Q: What does HSEsol give for F on O's site next to Sr on La's site in rhombohedral LaAlO3 in R-3c (in its lowest form at each charge) (remark: rough, as the host's stress is far from linear; depends on the cell's size; not checked against measurements)?
A: The pressure coefficient of the (+1/0) transition level relative to the valence band maximum is -3 meV/GPa and the rate of change with pressure of E_C − E_T for the (+1/0) level is -8 meV/GPa.